DFT results

Sr(SeCN)2 (C2/c) by r2SCAN+rVV10 -> density ρ 3.50 g cm⁻³, energy above the lowest-energy combination of other phases 264 meV per atom, cohesive energy 5.05 eV per atom
K2BiIO6 (R-3) by GGA-PBE -> volume per atom 15.2 Å3/atom
MnRhIr (P4/mmm) by r2SCAN meta-GGA -> volume per atom 13.8 Å3/atom
TiMn2Pt3Sb3 (Imm2) by r2SCAN meta-GGA -> formation energy per atom -0.72 eV per atom
spinel calcium ferrite, compare: mixture by GGA-PBE -> volume per atom (PBE) 12.31 Å3/atom, ΔE_f (PBE) -1.665 eV per atom, largest local magnetic moment in PBE 3.62 Bohr magnetons; vs expt.: CaFe2O4 (Pnma): formation enthalpy = -1476.5 kJ/mol (298 K)
Cu2CdZrTe4 (P-42m) by r2SCAN meta-GGA -> formation energy per atom -0.56 eV per atom
phosphorus oxynitride (PON) (C2) by r2SCAN+rVV10 -> calculated min. direct gap 5.91 eV
CuMnTe2 (Pna2_1) by r2SCAN meta-GGA -> formation energy per atom -0.28 eV per atom
SrBe2F6 (P2) by HSE06 hybrid DFT -> calculated band gap 9.81 eV
Al(CO3)(OH)·H2O (Pc) by HSE06 hybrid DFT -> calculated min. direct gap 7.11 eV, density ρ 2.31 g cm⁻³, energy above the lowest-energy combination of other phases 26 meV per atom
Rb2Pt3Te4 (Fmmm) by r2SCAN+rVV10 -> volume per atom 30.9 Å3/atom
Ba4CoO5 (R-3m) by r2SCAN+U -> maximum atomic magnetic moment μ_max 2.35 Bohr magnetons, saturation magnetization 0.00 T